DFT (r2SCAN) predicts that Ba₆YCu₃O₁₁ [#8] has a minimum copper–oxygen bond distance d_min of 1.81 Å, a minimum yttrium–oxygen bond distance d_min of 2.06 Å and a minimum barium–oxygen bond distance d_min of 2.57 Å.
DFT (r2SCAN) predicts that MgRhPtAl [#216] has a shear modulus μ of 38.4 GPa, a modulus of elasticity in tension of 107 GPa, a Poisson ratio of 0.40, a ρ of 10.2 g cm⁻³, an incompressibility K of 175 GPa and an elastic anisotropy (universal index) of 18.